DFT results

At the HSE06 level, Mn(Ti) in rutile (TiO2) (charge 0, spin 3/2, about D2h symmetry, nucleus: Ti with 6 O at 1.92 to 2.00 Å, 3.56 Å from the atom with the most spin, mean of 4 alike) (remark: hardly checked against measurements for such a metal) shows an isotropic ⁴⁷Ti hyperfine coupling a of -0.29 MHz and an axial ⁴⁷Ti hyperfine coupling b (A∥ = a + 2b) of -0.12 MHz.